Simulation summary

Compound; Case; Method; Remark; Result
Pt + Pb system (two neutral atoms in free space); lowest electronic state found, relative to the separate atoms; scalar-relativistic PBE0; "not checked against measurements; lacks spin-orbit coupling, which matters here"; "two-body interaction energy at 1.2 Å separation 160.0 eV; two-body interaction energy at 1.3 Å separation 103.7 eV; two-body interaction energy at 1.4 Å separation 67.06 eV; two-body interaction energy at 1.5 Å separation 42.39 eV; two-body interaction energy at 1.6 Å separation 25.55 eV; two-body interaction energy at 1.8 Å separation 7.290 eV"
K + Ti system (two neutral atoms in free space); lowest electronic state found, relative to the separate atoms; scalar-relativistic Hartree-Fock; not checked against measurements; "two-body interaction energy at 1.8 Å separation 6.826 eV; two-body interaction energy at 2 Å separation 4.144 eV; two-body interaction energy at 2.2 Å separation 2.801 eV; two-body interaction energy at 2.4 Å separation 2.063 eV; two-body interaction energy at 2.6 Å separation 1.602 eV; two-body interaction energy at 2.8 Å separation 1.145 eV"
S + La system (two neutral atoms in free space); lowest electronic state found, relative to the separate atoms; scalar-relativistic Hartree-Fock; not checked against measurements; "two-body interaction energy at 0.6 Å separation 919.2 eV; two-body interaction energy at 0.7 Å separation 555.5 eV; two-body interaction energy at 0.8 Å separation 360.4 eV; two-body interaction energy at 0.9 Å separation 245.9 eV; two-body interaction energy at 1 Å separation 169.4 eV; two-body interaction energy at 1.1 Å separation 116.3 eV"
an isolated pair of neutral K and Ni atoms; lowest electronic state found, relative to the separate atoms; scalar-relativistic PBE0; not checked against measurements; "two-body interaction energy at 1.8 Å separation 1.184 eV; two-body interaction energy at 2 Å separation 0.239 eV; two-body interaction energy at 2.2 Å separation -0.599 eV"
Li + Cr system (two neutral atoms in free space); lowest electronic state found, relative to the separate atoms; scalar-relativistic MP2; "not checked against measurements; less sure, as one determinant describes the pair poorly"; "two-body interaction energy at 1.4 Å separation 4.391 eV; two-body interaction energy at 1.5 Å separation 3.138 eV; two-body interaction energy at 1.6 Å separation 2.202 eV; two-body interaction energy at 1.8 Å separation 0.924 eV; two-body interaction energy at 2 Å separation 0.158 eV; two-body interaction energy at 2.2 Å separation -0.276 eV"
Mn + As system (two neutral atoms in free space); lowest electronic state found, relative to the separate atoms; scalar-relativistic ωB97M-V; not checked against measurements; "two-body interaction energy at 2 Å separation -0.137 eV; two-body interaction energy at 2.2 Å separation -0.693 eV"
an isolated pair of neutral Ba and La atoms; lowest electronic state found, relative to the separate atoms; scalar-relativistic ωB97M-V; not checked against measurements; "two-body interaction energy at 2.4 Å separation 1.322 eV; two-body interaction energy at 2.6 Å separation 0.189 eV; two-body interaction energy at 2.8 Å separation -0.160 eV"
Sn + Sn system (two neutral atoms in free space); lowest electronic state found, relative to the separate atoms; scalar-relativistic r2SCAN; not checked against measurements; "two-body interaction energy at 1.4 Å separation 47.98 eV; two-body interaction energy at 1.5 Å separation 31.00 eV; two-body interaction energy at 1.6 Å separation 19.87 eV; two-body interaction energy at 1.8 Å separation 7.523 eV; two-body interaction energy at 2 Å separation 1.984 eV; two-body interaction energy at 2.2 Å separation -0.759 eV"
S + I system (two neutral atoms in free space); lowest electronic state found, relative to the separate atoms; scalar-relativistic PBE0; not checked against measurements; "two-body interaction energy at 0.25 Å separation 8866.0 eV; two-body interaction energy at 0.3 Å separation 5917.0 eV; two-body interaction energy at 0.35 Å separation 4024.7 eV; two-body interaction energy at 0.4 Å separation 2824.3 eV; two-body interaction energy at 0.45 Å separation 2052.8 eV; two-body interaction energy at 0.5 Å separation 1539.0 eV"
an isolated pair of neutral Be and Cr atoms; lowest electronic state found, relative to the separate atoms; scalar-relativistic Hartree-Fock; not checked against measurements; "two-body interaction energy at 0.7 Å separation 88.83 eV; two-body interaction energy at 0.8 Å separation 53.89 eV; two-body interaction energy at 0.9 Å separation 34.07 eV; two-body interaction energy at 1 Å separation 23.07 eV; two-body interaction energy at 1.1 Å separation 16.49 eV; two-body interaction energy at 1.2 Å separation 11.96 eV"
Si + Rb system (two neutral atoms in free space); lowest electronic state found, relative to the separate atoms; scalar-relativistic ωB97M-V; not checked against measurements; "two-body interaction energy at 0.5 Å separation 1072.9 eV; two-body interaction energy at 0.6 Å separation 606.0 eV; two-body interaction energy at 0.7 Å separation 365.9 eV; two-body interaction energy at 0.8 Å separation 237.8 eV; two-body interaction energy at 0.9 Å separation 162.4 eV; two-body interaction energy at 1 Å separation 112.7 eV"
K + K system (two neutral atoms in free space); lowest electronic state found, relative to the separate atoms; scalar-relativistic LDA; not checked against measurements; "two-body interaction energy at 1.8 Å separation 6.393 eV; two-body interaction energy at 2 Å separation 3.165 eV; two-body interaction energy at 2.2 Å separation 1.549 eV; two-body interaction energy at 2.4 Å separation 0.702 eV; two-body interaction energy at 2.6 Å separation 0.207 eV; two-body interaction energy at 2.8 Å separation -0.119 eV"